MACE-MPA-0+D3(BJ) (machine-learned potential) predicts that GaNbO4 in I-4 has a lowest zone-centre optic mode frequency (negative when imaginary) of 84.76 cm-1. rVV10 predicts that P2Te2S in R-3m has a lowest zone-centre optic mode frequency (negative when imaginary) of -72.68 cm-1. hybrid DFT (HSE06) predicts that CdB₂GeO₆ in R-3 has a lowest zone-centre optic mode frequency (negative when imaginary) of 136.9 cm-1. PET-OMAD-S (machine-learned potential) predicts that InTi₃Si₂ in P4/mmm has a lowest zone-centre optic mode frequency (negative when imaginary) of 87.87 cm-1. DFT (r2SCAN) gives Zr₂N₂Te in P6₃/mmc ((0001)-plane biaxial strain: -1%) a lowest zone-centre optic mode frequency (negative when imaginary) of 68.11 cm-1. DFT-PBEsol predicts that InRh₂Y₂ in Immm has a lowest zone-centre optic mode frequency (negative when imaginary) of 84.28 cm-1. hybrid DFT (HSE06) gives GaAlPd₂ in P4/mmm a lowest zone-centre optic mode frequency (negative when imaginary) of 80.18 cm-1. DFT-PBEsol predicts that In₂CuAuTe₄ in I-42m has a lowest zone-centre optic mode frequency (negative when imaginary) of 30.77 cm-1. DFT-PBEsol predicts that Zr₃Ta₃CN₂ in P3m1 has a lowest zone-centre optic mode frequency (negative when imaginary) of 31.55 cm-1, an ab-plane electron-phonon resistivity at 300 K of 83.65 μΩ cm, a phonon-limited electrical resistivity ρ_c at 300 K of 102.0 μΩ cm, an electron-phonon interaction constant lambda of 0.692 and an electron mean free path at 300 K of 2.902 nm. rVV10 predicts that Ga₂In₂STe₃ in P3m1 has a lowest zone-centre optic mode frequency (negative when imaginary) of 17.05 cm-1. PET-MAD-S 1.6 (machine-learned potential) gives Sc₃As₂S in Immm (biaxially strained by -3% in the (100) plane, cell otherwise fixed) a lowest zone-centre optic mode frequency (negative when imaginary) of 107.2 cm-1. DFT-PBEsol predicts that Au₂KCs₃AsP in Pm ((001)-plane biaxial strain: +2%) has a lowest zone-centre optic mode frequency (negative when imaginary) of 30.53 cm-1. rVV10 gives HfTe₂ (hafnium(IV) telluride) in P6₃mc (at 3 GPa) a lowest zone-centre optic mode frequency (negative when imaginary) of 24.15 cm-1. EAM (force field) gives AuPd in Pmma a lowest zone-centre optic mode frequency (negative when imaginary) of 58.59 cm-1. PET-OMat-S (machine-learned potential) gives L12 GaFe₃ in Pm-3m a lowest zone-centre optic mode frequency (negative when imaginary) of 180.9 cm-1. SevenNet-0 (machine-learned potential) predicts that NiBaSi₂ in R3m has a lowest zone-centre optic mode frequency (negative when imaginary) of 74.05 cm-1. DFT-PBEsol predicts that In3AlAs4 in P3m1 has a lowest zone-centre optic mode frequency (negative when imaginary) of 35.34 cm-1. hybrid DFT (HSE06) predicts that Cr₃Ta₄ in P6/mmm (uniaxially strained by +3.6% along [0001], zero transverse strain) has a lowest zone-centre optic mode frequency (negative when imaginary) of 92.50 cm-1. CHGNet 0.3.0 (machine-learned potential) gives Zn₄CdSe₄Te in R3m (at 1 GPa) a lowest zone-centre optic mode frequency (negative when imaginary) of 18.68 cm-1. optPBE-vdW predicts that β-HgS in F-43m (+3% biaxial strain in the (001) plane) has a lowest zone-centre optic mode frequency (negative when imaginary) of 131.5 cm-1. rigid-ion Morse (force field) predicts that Ni₂GeO₄ (nickel orthogermanate) in Fd-3m (at 16 GPa) has a lowest zone-centre optic mode frequency (negative when imaginary) of 185.6 cm-1. SevenNet-l3i5+D3(BJ) (machine-learned potential) predicts that Mg₃Sr₂O₅ in Immm (-0.8% axial strain in the [001] direction) has a lowest zone-centre optic mode frequency (negative when imaginary) of -41.57 cm-1. DFT-PBEsol predicts that AuMgSr₂ in R3m has a lowest zone-centre optic mode frequency (negative when imaginary) of 62.38 cm-1, an ab-plane electron-phonon resistivity at 300 K of 25.12 μΩ cm, a phonon-limited electrical resistivity ρ_c at 300 K of 29.89 μΩ cm, an electron-phonon interaction constant lambda of 0.319 and an electron mean free path at 300 K of 7.413 nm. HISS predicts that AlFeCo₂ in Fm-3m ((001)-plane biaxial strain: -2%) has a lowest zone-centre optic mode frequency (negative when imaginary) of 228.1 cm-1. MACE-MPA-0+D3(BJ) (machine-learned potential) gives CuV2O6 in P-1 (+1% uniaxial strain along [001]) a lowest zone-centre optic mode frequency (negative when imaginary) of 100.2 cm-1. DFT (r2SCAN) predicts that In₃Cu₃SeS₅ in P31m has a lowest zone-centre optic mode frequency (negative when imaginary) of 41.36 cm-1. DFT (r2SCAN) gives MgBa₄Te₅ in R-3m a lowest zone-centre optic mode frequency (negative when imaginary) of 32.39 cm-1. DFT (r2SCAN) predicts that PoGa2S4 in I4/m has a lowest zone-centre optic mode frequency (negative when imaginary) of 94.36 cm-1, an orientationally averaged electronic relative permittivity ε_r,∞ of 6.592, a static refractive index n(0) averaged over directions of 2.567 and an extraordinary minus ordinary refractive index of -0.357. DFT-PBEsol predicts that ZrTi3B2S2 in P3m1 has a lowest zone-centre optic mode frequency (negative when imaginary) of 135.2 cm-1, an ab-plane electron-phonon resistivity at 300 K of 22.97 μΩ cm, a phonon-limited electrical resistivity ρ_c at 300 K of 76.48 μΩ cm, an electron-phonon interaction constant lambda of 0.404 and an electron mean free path at 300 K of 4.557 nm. hybrid DFT (HSE06) gives Cu₃Ag₂Ta in P4mm (at 4 GPa) a lowest zone-centre optic mode frequency (negative when imaginary) of 75.10 cm-1. vdW-DF2 predicts that Sn5S2Te3 in Cm (+2% biaxial strain in the (001) plane) (remark: doubtful: it relaxed to a cell whose proportions differ from the given one's by over 8%) has a lowest zone-centre optic mode frequency (negative when imaginary) of 27.44 cm-1. HSE06+D3 gives InSbCl6 in P312 a lowest zone-centre optic mode frequency (negative when imaginary) of 18.92 cm-1.